Relaxed structures from a DFT study of atomic H adsorbed on Al/Sc-terminated Al3Sc(111) precovered with 10.3 H per nm²

They can include metastable forms and reference structures, such as a clean host or a free molecule. Learned potentials proposed many of the starting structures, and made any amorphous part.

A slab (Al84H22Sc28), relaxed in rev-vdW-DF2 with the first 56 atoms held:
134
Lattice="15.3199 0 0 -7.66 13.2674 0 0 0 22.5" pbc="T T F"
Sc 0 0 6
Al 7.66 0 6
Al 2.736 0.948 6
Al 10.396 0.948 6
Sc 5.471 1.895 6
Al 13.131 1.895 6
Al 0.547 2.843 6
Al 8.207 2.843 6
Al 3.283 3.791 6
Sc 10.943 3.791 6
Al -1.641 4.738 6
Al 6.019 4.738 6
Sc 1.094 5.686 6
Al 8.754 5.686 6
Al -3.83 6.634 6
Al 3.83 6.634 6
Al -1.094 7.581 6
Sc 6.566 7.581 6
Al 1.641 8.529 6
Al 9.301 8.529 6
Sc -3.283 9.477 6
Al 4.377 9.477 6
Al -0.547 10.424 6
Al 7.113 10.424 6
Al -5.471 11.372 6
Sc 2.189 11.372 6
Al -2.736 12.32 6
Al 4.924 12.32 6
Al 6.019 0.316 8.364
Al 13.678 0.316 8.364
Al 1.094 1.264 8.364
Sc 8.754 1.264 8.364
Al 3.83 2.211 8.364
Al 11.49 2.211 8.364
Sc -1.094 3.159 8.364
Al 6.566 3.159 8.364
Al 1.641 4.107 8.364
Al 9.301 4.107 8.364
Sc 4.377 5.054 8.364
Al 12.037 5.054 8.364
Al -0.547 6.002 8.364
Al 7.113 6.002 8.364
Al 2.189 6.95 8.364
Sc 9.848 6.95 8.364
Al -2.736 7.897 8.364
Al 4.924 7.897 8.364
Sc 0 8.845 8.364
Al 7.66 8.845 8.364
Al -4.924 9.793 8.364
Al 2.736 9.793 8.364
Al -2.189 10.74 8.364
Sc 5.471 10.74 8.364
Al 0.547 11.688 8.364
Al 8.207 11.688 8.364
Sc -4.377 12.636 8.364
Al 3.283 12.636 8.364
Al 4.39 0.647 10.74
Sc 12.038 0.632 10.73
Al 7.101 1.583 10.749
Sc 2.187 2.528 10.736
Al 4.933 3.457 10.743
Al 0.01 4.433 10.746
Sc 7.664 4.423 10.737
Al 2.718 5.376 10.743
Al 10.402 5.359 10.743
Sc -2.188 6.319 10.736
Al 5.487 6.332 10.74
Al 0.556 7.25 10.743
Al 8.189 7.269 10.742
Al -4.363 8.229 10.739
Sc 3.285 8.218 10.735
Al 6.026 9.149 10.749
Al -1.66 9.166 10.741
Al 1.103 10.119 10.74
Sc 8.756 10.112 10.736
Al -3.822 11.038 10.742
Sc -1.093 12.005 10.735
Al -6.031 12.955 10.742
Al -0.541 1.564 10.755
Al 9.861 2.54 10.752
Al 12.569 3.477 10.757
Al 3.813 11.061 10.755
Al 6.578 12.017 10.753
Al 1.649 12.937 10.756
H 12.036 0.635 12.605
Al 7.65 0.011 13.12
Al 2.754 0.915 13.124
Sc 5.461 1.899 13.142
Al 8.196 2.835 13.124
Al 0.54 2.862 13.126
Al 3.309 3.82 13.115
Al -1.625 4.743 13.123
Al 5.98 4.748 13.115
Sc 1.102 5.695 13.143
Al 8.775 5.72 13.126
Al 3.843 6.601 13.114
Al 11.455 6.65 13.124
Al -1.074 7.609 13.117
Sc 6.569 7.573 13.143
Al 1.601 8.533 13.123
Al 9.316 8.5 13.117
Sc -3.283 9.479 13.142
Al 4.392 9.472 13.124
Al -0.541 10.39 13.124
Al 7.105 10.413 13.122
Al -5.444 11.394 13.124
Al -2.773 12.327 13.117
Al 10.253 0.976 13.156
Al 13.224 2.004 13.155
Sc 10.932 3.819 13.155
Sc 2.17 11.351 13.153
Al 4.97 12.187 13.154
Sc -7.631 13.264 13.154
H 13.541 0.337 14.1
H 11.549 2.088 14.101
H 3.365 12.749 14.099
H 6.056 0.183 14.165
H 1.216 1.369 14.167
H 3.689 2.249 14.16
H 6.646 3.276 14.164
H 1.707 3.983 14.165
H 9.154 4.171 14.173
H 12.123 5.189 14.168
H 7.16 5.866 14.159
H -0.678 6.051 14.169
H 2.283 7.064 14.155
H -2.694 7.766 14.158
H 4.787 7.911 14.169
H 7.76 8.947 14.164
H 2.764 9.637 14.168
H -5.059 9.829 14.162
H -2.096 10.849 14.156
H 8.281 11.551 14.17
H 0.391 11.699 14.171
